- CHCHCCH + O → CHCHCC + OH reaction with all species adsorbed on Ru(101̄5): harmonic transition-state theory on optB88-vdW//rev-vdW-DF2 (remark: the same calculation in rev-vdW-DF2 missed its lab check on barriers) 200 °C forward rate constant per site at unit coverages, log10(k/s⁻¹) 0.3, 300 °C forward rate constant per site at unit coverages, log10(k/s⁻¹) 2.6, 400 °C forward rate constant per site at unit coverages, log10(k/s⁻¹) 4.2, common logarithm of the rate constant of the back reaction in s⁻¹ per site, at 300 °C and unit coverages 3.3
- the reaction MoCl2* → MoCl* + Cl* on Si-terminated hexagonal MoSi2(10-11): harmonic transition-state theory on r2SCAN+rVV10//rev-vdW-DF2 (remark: the same calculation in rev-vdW-DF2 missed its lab check on barriers; a bond is so stretched that an adsorbate may be little more than its pieces; the barrier may be too low, as DFT didn't follow the whole path; the barrier may be far too high, as the path may not begin at the reactant's lowest pose; the path may not begin at the reactant's pose) decadic logarithm of the forward rate coefficient in s⁻¹ at 200 °C 6.3, decadic logarithm of the forward rate coefficient in s⁻¹ at 300 °C 7.4, decadic logarithm of the forward rate coefficient in s⁻¹ at 400 °C 8.1
- decomposition of chemisorbed or physisorbed Ti(NH)I₃ to surface-bound TiNI₃ and H on N/Ti-terminated TiN(100): harmonic transition-state theory on RPBE//rev-vdW-DF2 decadic logarithm of the forward rate coefficient in s⁻¹ at 200 °C -3.5, decadic logarithm of the forward rate coefficient in s⁻¹ at 300 °C -0.7, decadic logarithm of the forward rate coefficient in s⁻¹ at 400 °C 1.3, common logarithm of the rate constant of the back reaction in s⁻¹ per site, at 300 °C and unit coverages 6.6
- reaction Al(C2H5)3* → Al(C2H5)2* + C2H5* on Al/Ni-terminated NiAl(110) precovered with 3.0 (Cp) per nm², slab cell with a surface area of 1.64 nm²: harmonic transition-state theory on RPBE//rev-vdW-DF2 (remark: may be too fast, as any rise to the separated fragments isn't counted; the reactant is unbound in this method, so this means little) decadic logarithm of the forward rate coefficient in s⁻¹ at 200 °C -13.2, decadic logarithm of the forward rate coefficient in s⁻¹ at 300 °C -9.0, decadic logarithm of the forward rate coefficient in s⁻¹ at 400 °C -6.1
- surface reaction CH₃N(CH₂)NH₂_ads → CH₂N(CH₂)NH₂_ads + H_ads on single-crystal Cu(111): harmonic transition-state theory on optB88-vdW//rev-vdW-DF2 (remark: the same calculation in rev-vdW-DF2 missed its lab check on barriers) decadic logarithm of the forward rate coefficient in s⁻¹ at 200 °C 5.4, decadic logarithm of the forward rate coefficient in s⁻¹ at 300 °C 7.0, decadic logarithm of the forward rate coefficient in s⁻¹ at 400 °C 8.2, common logarithm of the rate constant of the back reaction in s⁻¹ per site, at 300 °C and unit coverages 10.5
- CH₃C(CH)CH₂ + O → CH₃C(CH)CH + OH reaction with all species adsorbed on Mo(321): harmonic transition-state theory on r2SCAN+rVV10//rev-vdW-DF2 (remark: the same calculation in rev-vdW-DF2 missed its lab check on barriers) 200 °C forward rate constant per site at unit coverages, log10(k/s⁻¹) 2.5, 300 °C forward rate constant per site at unit coverages, log10(k/s⁻¹) 4.3, 400 °C forward rate constant per site at unit coverages, log10(k/s⁻¹) 5.6, common logarithm of the rate constant of the back reaction in s⁻¹ per site, at 300 °C and unit coverages 4.4
- the reaction cyclo[C(CH2CH3)CH2CH2CH2CH2]* → cyclo[C(CH2CH3)CH2CH2CH2CH]* + H* on Ir(111): harmonic transition-state theory on RPBE//rev-vdW-DF2 decadic logarithm of the forward rate coefficient in s⁻¹ at 200 °C 7.7, decadic logarithm of the forward rate coefficient in s⁻¹ at 300 °C 8.6, decadic logarithm of the forward rate coefficient in s⁻¹ at 400 °C 9.3, common logarithm of the rate constant of the back reaction in s⁻¹ per site, at 300 °C and unit coverages 6.2
- reaction Rh(acac)(CO)2* → Rh(acac)(CO)* + CO* on Rh(111) precovered with 6.4 CH3 per nm², 1.57 nm² cell, acac: acetylacetonate: harmonic transition-state theory on RPBE//rev-vdW-DF2 (remark: may be too fast, as any rise to the separated fragments isn't counted) decadic logarithm of the forward rate coefficient in s⁻¹ at 200 °C 10.8, decadic logarithm of the forward rate coefficient in s⁻¹ at 300 °C 11.1, decadic logarithm of the forward rate coefficient in s⁻¹ at 400 °C 11.4, log10 γ (reaction probability per gas-phase collision with the surface, no blocking by the layer, 300 °C) -6.1
- reaction Ti(N(CH3)2)4* → Ti(N(CH3)2)3* + N(CH3)2* on Si-terminated C54-TiSi2(111) precovered with 8.8 Si per nm², slab cell with a surface area of 1.82 nm²: harmonic transition-state theory on r2SCAN+rVV10//rev-vdW-DF2 (remark: the same calculation in rev-vdW-DF2 missed its lab check on clean surfaces' barriers; the barrier may be far too high, as the path may not begin at the reactant's lowest pose; the search may have missed a lower arrangement of the layer; DFT didn't follow the whole path) decadic logarithm of the forward rate coefficient in s⁻¹ at 200 °C 3.1, decadic logarithm of the forward rate coefficient in s⁻¹ at 300 °C 4.9, decadic logarithm of the forward rate coefficient in s⁻¹ at 400 °C 6.3, log10 of the reactive sticking coefficient at 300 °C -0.3
- the reaction CH3C(CH2)CH2* + O* → CH3C(CH)CH2* + OH* on W(110): harmonic transition-state theory on rev-vdW-DF2 (remark: this method missed its lab check on barriers) 200 °C forward rate constant per site at unit coverages, log10(k/s⁻¹) -0.7, 300 °C forward rate constant per site at unit coverages, log10(k/s⁻¹) 1.8, 400 °C forward rate constant per site at unit coverages, log10(k/s⁻¹) 3.5, common logarithm of the rate constant of the back reaction in s⁻¹ per site, at 300 °C and unit coverages 8.7
- the reaction MoO2(NH)Cl* → MoO2NCl* + H* on Mo/N-terminated β-Mo2N(001): harmonic transition-state theory on rev-vdW-DF2 (remark: this method missed its lab check on barriers; the program warned about an electronic state) decadic logarithm of the forward rate coefficient in s⁻¹ at 200 °C 0.2, decadic logarithm of the forward rate coefficient in s⁻¹ at 300 °C 2.5, decadic logarithm of the forward rate coefficient in s⁻¹ at 400 °C 4.1
- the reaction CH3C(CH3)NCCH2* → CH3C(CH2)NCCH2* + H* on Si-terminated CoSi2(111): harmonic transition-state theory on optB88-vdW//rev-vdW-DF2 (remark: the same calculation in rev-vdW-DF2 missed its lab check on barriers) decadic logarithm of the forward rate coefficient in s⁻¹ at 200 °C 4.7, decadic logarithm of the forward rate coefficient in s⁻¹ at 300 °C 6.0, decadic logarithm of the forward rate coefficient in s⁻¹ at 400 °C 6.9, common logarithm of the rate constant of the back reaction in s⁻¹ per site, at 300 °C and unit coverages 6.6
- AlBr₃* → AlBr₂* + Br* on the Al-terminated Al₃Ti(110) surface: harmonic transition-state theory on optB88-vdW//rev-vdW-DF2 (remark: the same calculation in rev-vdW-DF2 missed its lab check on barriers) decadic logarithm of the forward rate coefficient in s⁻¹ at 200 °C 11.4, decadic logarithm of the forward rate coefficient in s⁻¹ at 300 °C 11.6, decadic logarithm of the forward rate coefficient in s⁻¹ at 400 °C 11.7, common logarithm of the rate constant of the back reaction in s⁻¹ per site, at 300 °C and unit coverages 11.9, log10 of the reactive sticking coefficient at 300 °C 0.0
- reaction cyclo[CCHCHCHCH]* → CHCHCHCCH* on Si-terminated MnP-type RhSi(011) (axes b < a < c): harmonic transition-state theory on RPBE//rev-vdW-DF2 decadic logarithm of the forward rate coefficient in s⁻¹ at 200 °C -0.8, decadic logarithm of the forward rate coefficient in s⁻¹ at 300 °C 1.6, decadic logarithm of the forward rate coefficient in s⁻¹ at 400 °C 3.3, common logarithm of the rate constant of the back reaction in s⁻¹ at 300 °C 8.8
- Al(CH₃)₃* → Al(CH₃)₂* + CH₃* on Al-terminated RuAl(100): harmonic transition-state theory on r2SCAN+rVV10//rev-vdW-DF2 (remark: the same calculation in rev-vdW-DF2 missed its lab check on barriers) decadic logarithm of the forward rate coefficient in s⁻¹ at 200 °C 1.8, decadic logarithm of the forward rate coefficient in s⁻¹ at 300 °C 3.8, decadic logarithm of the forward rate coefficient in s⁻¹ at 400 °C 5.3, common logarithm of the rate constant of the back reaction in s⁻¹ per site, at 300 °C and unit coverages 7.8, log10 of the reactive sticking coefficient at 300 °C -0.7
- dissociation step cyclo[CH(SiCl)CHCHCHCH]_ads → Cp_ads + SiCl_ads on a δ-Ni₂Si(100) slab terminated by Ni (bulk cell axes b < a < c): harmonic transition-state theory on optB88-vdW//rev-vdW-DF2 (remark: the same calculation in rev-vdW-DF2 missed its lab check on barriers) decadic logarithm of the forward rate coefficient in s⁻¹ at 200 °C 7.4, decadic logarithm of the forward rate coefficient in s⁻¹ at 300 °C 8.5, decadic logarithm of the forward rate coefficient in s⁻¹ at 400 °C 9.3, common logarithm of the rate constant of the back reaction in s⁻¹ per site, at 300 °C and unit coverages 7.8
- C₂H₅* → CH₃CH* + H* on the Si-terminated NbSi₂(101̄2) surface: harmonic transition-state theory on r2SCAN+rVV10//rev-vdW-DF2 (remark: the same calculation in rev-vdW-DF2 missed its lab check on barriers) decadic logarithm of the forward rate coefficient in s⁻¹ at 200 °C 5.4, decadic logarithm of the forward rate coefficient in s⁻¹ at 300 °C 6.7, decadic logarithm of the forward rate coefficient in s⁻¹ at 400 °C 7.6, common logarithm of the rate constant of the back reaction in s⁻¹ per site, at 300 °C and unit coverages 7.1
- decomposition of chemisorbed or physisorbed SiCl₃CH₃ to surface-bound SiCl₂CH₃ and Cl on Ni/Si-terminated NiSi(111): harmonic transition-state theory on rev-vdW-DF2 (remark: this method missed its lab check on barriers) decadic logarithm of the forward rate coefficient in s⁻¹ at 200 °C 5.9, decadic logarithm of the forward rate coefficient in s⁻¹ at 300 °C 7.0, decadic logarithm of the forward rate coefficient in s⁻¹ at 400 °C 7.8, common logarithm of the rate constant of the back reaction in s⁻¹ per site, at 300 °C and unit coverages -4.7, log10 of the reactive sticking coefficient at 300 °C -5.5
- reaction SiFCH₃* → CH₃* + SiF* on Si-terminated IrSi(011) (axes b < a < c): harmonic transition-state theory on optB88-vdW//rev-vdW-DF2 (remark: the same calculation in rev-vdW-DF2 missed its lab check on barriers) decadic logarithm of the forward rate coefficient in s⁻¹ at 200 °C 2.7, decadic logarithm of the forward rate coefficient in s⁻¹ at 300 °C 4.5, decadic logarithm of the forward rate coefficient in s⁻¹ at 400 °C 5.7, common logarithm of the rate constant of the back reaction in s⁻¹ per site, at 300 °C and unit coverages 5.6
- the reaction Cu(CH3N(CH3)CH2CH(CH2)O)* → Cu* + CH3N(CH3)CH2CH(CH2)O* on Al-terminated θ-CuAl2(001): harmonic transition-state theory on rev-vdW-DF2 (remark: this method missed its lab check on barriers) decadic logarithm of the forward rate coefficient in s⁻¹ at 200 °C 6.7, decadic logarithm of the forward rate coefficient in s⁻¹ at 300 °C 7.7, decadic logarithm of the forward rate coefficient in s⁻¹ at 400 °C 8.4